Computed values

formula, symmetry, system, method, remark, result
fluorinated bixbyite In2O3(111) with 3.4 F/nm², -, "reaction InH2* + F* → In vacancy + InH2F(g) at a top In atom (originally bonded to 3 O and 3 F), surface unit cell of 1.78 nm²", ωB97M-V//r2SCAN+rVV10, not checked against measurements; a state may be metastable, desorption energy of the etch product 3.82 eV
amorphous ternary oxide containing indium and gallium in a mole ratio of 1 to 2, -, "Ga atom (bonded to 5 O; 2.78 Å from the defect) at interstitial H (charge +1; as a hydroxyl; nearest metals Ga at 2.4 Å, Ga at 2.4 Å, Ga at 2.7 Å, Ga at 2.8 Å and Ga at 3.0 Å)", DFT-r2SCAN, such values missed their lab check; a learned potential made the glass; includes a lasting rearrangement of the glass, quadrupole coupling C_Q of ⁷¹Ga 22.2 MHz; field-gradient asymmetry η 0.24
corundum (Al2O3), -, "interstitial Ir, overall spin moment 1 μB when the defect charge is +2, 0 μB when it is +1", DD-r2SCAN, -, mass-weighted displacement ΔQ between the charge states (+2/+1) 4.67 amu^½ Å; largest displacement of an atom between the charge states (+2/+1) 0.29 Å
the Σ99 (557)[1-10] symmetric tilt grain boundary in diamond-cubic Ge, -, -, DFT-PBEsol, not checked against measurements; a lower structure may exist; may not be converged; may depend on the cell's size, work of separation 1.82 J/m²
"aqueous reaction Si(OH)F2-CH3 + H2O (Si–C cleavage, low-k organosilicate cluster model)", -, "neat H₂O, associative path, 3 added explicit H₂O", LC-ωPBE-D3(BJ)/SMD//B3LYP-D4, this method missed its lab check, "Gibbs energy of the reactant complex relative to the separated reactants (25 °C) 16.3 kJ/mol; Gibbs energy of the first transition state relative to the separated reactants (Si-O forms, 25 °C) 48.9 kJ/mol; Gibbs energy of the intermediate relative to the separated reactants (adduct, 25 °C) 42.9 kJ/mol; Gibbs energy of the second transition state relative to the separated reactants (Si-C breaks and 2 H transfers, 25 °C) 162.3 kJ/mol; Gibbs energy of the product complex relative to the separated reactants (25 °C) -68.9 kJ/mol"
O2 interstitial in amorphous In-Ga oxide with a cation ratio of In:Ga = 1:1, -, "at a site next to a void, relaxing in charge state 0 to triplet O2 with one O not bonded to any metal and the other bonded to In at 2.44 Å, Fermi level at the CBM, relative to O2 gas", HSE06 (relaxed in HSE06), "a learned potential made the glass; not checked against measurements, and a related check on crystals missed; without dispersion; one site in one model", formation energy (charge 0) 1.30 eV; formation energy (charge -1) 0.16 eV; formation energy (charge -2) -0.39 eV
"O-deficient site (V_O) with 2 H added, close to the a-HfO2/a-InGaZn4O7 interface", -, "depth in a-HfO2 = 5.4 Å, relative to interface 1", HISS, one site in one model; one charge is only metastable; the passivant doesn't stay bonded at the defect; the defect moves or rebonds away from this site; the same calculation in HSE06 missed its lab check, transition level above valence band of amorphous InGaZn4O7 (+4/+2) 3.57 eV
the gas-phase dissociation SiCl(OH) → Si(OH) + Cl, -, -, B2GP-PLYP-D3(BJ)//ωB97X-D3(BJ), not checked against measurements, bond dissociation energy at 0 K 4.57 eV
Si2N2O glass, -, "one H2O molecule, one amorphous cell, at its Si7N5O2 ring bottleneck, nearest atom 1.79 Å from the center in the gas-free matrix, minimum penetrant–matrix distance H–O 1.42 Å", transition-state theory on r2SCAN+rVV10, "not checked against measurements; a learned potential made the glass; may hold only below about 10^2 Pa; for the intact gas, which may also react with the glass; uncertain by an order of magnitude or more; a real film may be far more permeable", "log10 of the permeability in mol/(m s Pa) (that cell's, dilute gas, 25 °C) -63.4"
the product complex of the gas-phase protolysis Al(N(CH3)2)3 + HI → Al(N(CH3)2)2I + HN(CH3)2, -, singlet, PW6B95-D3(BJ)//ωB97X-D3(BJ), not checked against measurements, enthalpy at 298 K relative to the separated reactants -194.6 kJ/mol
"shorted parallel-plate capacitor made of (0001)-oriented WZ Zn0.67Mg0.33O and (111)-oriented, nitrogen-terminated TiN electrodes", -, "film thickness 8 cation planes, less abundant cation ordered in zigzag chains, rock-salt-structured TiN strained in-plane to match the film, atomically sharp interfaces, single-domain state", r2SCAN+rVV10, "not checked against measurements; the electrode is strained by up to 6.1%; an electrode reconstructed; a band edge is near the Fermi level in r2SCAN+rVV10, so carriers may spill into the film", out-of-plane polarization in the film's middle as a share of the bulk's 102 %
"Cu2O(100) with 5.6 bridging OH per nm² (a model of copper's native oxide), carrying the product of O-H* + Ru(PhEt)(Et-chd) → O-Ru(PhEt)(Et-chd·H)*", -, "reaction Ru(PhEt)(Et-chd·H)* + H2 → RuH(PhEt)* + Et-chd·H2, 1.43 nm² surface unit cell, gas-phase pressure of 10 Pa", transition-state theory on r2SCAN+rVV10, not checked against measurements; a lower path may exist; a spin crossing wasn't calculated; an unconfirmed saddle; its electronic state is in doubt; the path was followed in a higher electronic state; the saddle may be that of another motion; with estimated vibrations, "log10 of the net rate per site in s⁻¹, ignoring competing reactions (150 °C) -7.1; log10 of the net rate per site in s⁻¹, ignoring competing reactions (250 °C) -5.0; log10 of the net rate per site in s⁻¹, ignoring competing reactions (350 °C) -3.5; log10 of the net rate per site in s⁻¹, ignoring competing reactions (450 °C) -2.5"
amorphous In-Ga oxide (In:Ga = 1:5), -, "Ga atom (neighbours O at 1.83, 1.88, 1.97, 2.01 and 2.04 Å; H at 2.05 Å; nearest metal Ga at 2.98 Å; 2.03 Å from the defect) at an O vacancy holding one H (charge 0; as H on metal; the missing O was bonded to 3 Ga; nearest metals Ga at 1.8 Å, Ga at 2.0 Å, Ga at 2.7 Å, Ga at 3.1 Å and Ga at 3.4 Å)", LAK on r2SCAN geometries, not checked against measurements; a learned potential made the glass; the isotropic part lacks core polarization; this form is never the stable one in HSE06, isotropic ⁶⁹Ga hyperfine coupling 85.0 MHz; principal ⁶⁹Ga hyperfine value (smallest in size) 80.0 MHz; principal ⁶⁹Ga hyperfine value (middle in size) 81.0 MHz; principal ⁶⁹Ga hyperfine value (largest in size) 94.0 MHz
MgO, Fm-3m, "vacancy on O's site, charge +2", DFT-PBEsol, a lower structure may have been missed; this charge state may not be the stable one, distance from the vacant site to Mg (the 6 nearest Mg) 2.27 Å
clean Cu(111), -, "C atom (bonded to 3 H and N; one of 4 alike) of intact adsorbed SiMe2(NMe2)2, adsorption density 1.14 nm⁻²", r2SCAN ΔSCF on r2SCAN+rVV10 geometries, not checked against measurements; the hole is probably overscreened in this small cell, "core-level C 1s binding-energy shift (relative to C bonded to 3 H and N in gaseous SiMe2(NMe2)2, after adding the adsorbate-free surface's work function) -0.31 eV; final-state (screening) part of the C 1s shift (relative to C bonded to 3 H and N in gaseous SiMe2(NMe2)2, after adding the adsorbate-free surface's work function) -2.19 eV"
"the aqueous cleavage of the Si-Si bond of Si(OH)F-Si on an edge of a ten-atom cage cut from silicon and capped with H, as on a (100) face (a cluster model of silicon) by OH⁻", -, "3 further explicit waters, etchant at 1 mol/L, associative path", LC-ωPBE-D3(BJ)/SMD//B3LYP-D4, this method missed its lab check, "Gibbs energy of the reactant complex relative to the separated reactants (25 °C) -26.3 kJ/mol; Gibbs energy of the first transition state relative to the separated reactants (Si-O forms and H transfer, 25 °C) 35.3 kJ/mol; Gibbs energy of the first intermediate relative to the separated reactants (adduct, 25 °C) -22.8 kJ/mol; Gibbs energy of the second transition state relative to the separated reactants (Si-Si breaks, 25 °C) -4.9 kJ/mol; Gibbs energy of the second intermediate relative to the separated reactants (with the bond broken and a new group on the center, 25 °C) -18.1 kJ/mol; Gibbs energy of the third transition state relative to the separated reactants (H transfer, 25 °C) -9.3 kJ/mol"